First-principles data

galena (PbS) [Fm-3m], (110) surface, 10.6 Å film by DFT (PBE) -> mean nearest-neighbour (NN) spacing 2.874 Å, slab thickness between the outermost nuclei 8.278 Å, shortest nearest-neighbor distance 2.833 Å
HfZrTiMoSi₈ [P2] by AM05 -> V/N 15 A^3/atom